First-principles data

PET-OMAD-S (machine-learned potential) gives HfMo2Si2C5 (space group P3m1) an elastic constant C44 of 72.08 GPa, a Poisson's ratio (Hill average) of 0.320, a longitudinal speed of sound in a polycrystal of 6.790 km/s, a transverse speed of sound in a polycrystal of 3.491 km/s and an elastic Debye temperature of 503.3 K.
PET-OMat-S (machine-learned potential) gives the Y-Ni-Pb compound YNi2Pb (space group P63/mmc) a volume of 18.4 Å³ per atom.
r²SCAN-L gives Bi2Ir2O7 pyrochlore (+1.5% biaxial strain in the (111) plane, other dimensions held) a density of states within about 0.4 eV of the Fermi level of 0.374 states/eV per atom, an energy relative to the unstrained cell of 6.956 meV/atom and a mean in-plane stress, positive in tension of 6.143 GPa.
HSE06 hybrid DFT gives Mg2SeS (space group P-4m2) a volume of 24.4 Å³ per atom.